DFT results

O7 Si2 V2 in #227, Cl_O (next to 2 Si), substitution level 1/28
functional: HSE06 hybrid DFT
calculated largest eigenvalue gap in the neighborhood of the Fermi level: 1.652 eV
calculated HOMO-LUMO energy gap ΔEHL: 0.237 eV
total spin moment per cell: 17 μ_B
largest single-site spin moment (m_max): 2.010 μ_B

InGa6AlN8 in P3m1, neutral N vacancy (site 7 of 8), 48-atom cell
functional: DFT (PBEsol)
calculated largest eigenvalue gap in the neighborhood of the Fermi level: 0.908 eV
calculated HOMO-LUMO energy gap ΔEHL: 0.000 eV

Ga2 S3 in #109
functional: HSE06 hybrid DFT
calculated largest eigenvalue gap in the neighborhood of the Fermi level: 3.711 eV
calculated HOMO-LUMO energy gap ΔEHL: 3.711 eV
observed: Ga2 S3 (α): optical gap 3.42 eV (77 K)

Mg1 O7 S2 in #2, Te_S (4-fold site), substitution level 1/8
functional: evGW0@PBEsol
calculated largest eigenvalue gap in the neighborhood of the Fermi level: 7.702 eV
calculated HOMO-LUMO energy gap ΔEHL: 7.702 eV